Simulation summary

HSE06 run on monoclinic Sr2BiNbO6 [C2/m, No. 12], with the lattice vectors of Ba2BiNbO6 finished: theoretical band gap = 3.1 eV
HSE06+D3 run on HP1-silicon disulfide finished: lattice constant a = 6.399 Å, b = 7.883 Å, cell parameter along the c axis = 5.863 Å, theoretical density = 2.133 g/cm^3, ⟨d_NN⟩ = 2.123 Å, lattice angle β of the conventional cell = 103.9 degrees [measured: SiS2 (orthorhombic, Ibam): density 2.02 g/cm³]
rMS-RPBEl run on K2SI3Br3 [Fmm2] finished: theoretical band gap = 1.1 eV
GGA-PBEsol run on TiMoRu2 [P4/mmm] (remark: without LO-TO splitting) finished: highest phonon wavenumber at q = 0 (without LO–TO splitting) = 284 1/cm
r2SCAN+D3(BJ) run on tetragonal CHN, at p = 4 GPa finished: average electron effective mass = 1.08 m₀
GGA-PBEsol run on α-B2O3 [P3121], started as P3121 finished: static dielectric constant ε_0 = 6 [measured: B2O3 (amorphous): static permittivity 3.2 (trace sodium oxide impurity)]
PET-OMat-S (machine-learned potential) run on orthorhombic GeSiC3 [Imm2, No. 44] finished: modulus of rigidity (Hill average) = 125.3 GPa, polycrystalline Young's modulus (Hill) = 306.6 GPa, Poisson's ratio (Hill) = 0.223, longitudinal acoustic velocity (polycrystalline average) = 8.868 km s⁻¹, v_t (polycrystal) = 5.293 km s⁻¹, θ_D from the mean sound velocity = 805.4 K
TM run on cubic Sr6Ga2O [Fm-3m, No. 225] finished: ΔE_f = -0.7 eV per atom